Crystal	Symmetry	System	Theory	Calculated bandgap [eV]	measured
ordered In0.5Ga0.25Al0.25P	P3m1, trigonal	on the lattice of In2GaAlAs4	HSE	0.96	unstrained In0.5Ga0.25Al0.25P (alloy, F-43m): band gap = 2.25 eV (disordered alloy, at direct-indirect crossover composition)
Al6Zr10O	P-31m, trigonal	-	DFT-LDA	0.00	-
CdCsF2I	Pmmm, orthorhombic	-	TPSS	2.45	-
Si4Ge3C	P-43m, cubic	+2% uniaxial strain along [111]	GFN1-xTB (tight binding)	0.00	-
CsMgF3	Pm-3m	-	HSEsol	8.95	-
GeS (germanium monosulfide)	-	2D sheet, on the lattice of GeSe	GGA-PBE	1.71	-
cubic perovskite BTO	-	-	PBE0	3.98	band gap = 3.41 eV (thermal gap from high-temperature equilibrium conductivity (above 600 C), conductivity minimum vs PO2)
Na2TiO3	C2/c	+1% uniaxial strain along [001]	GGA-PBE	3.36	-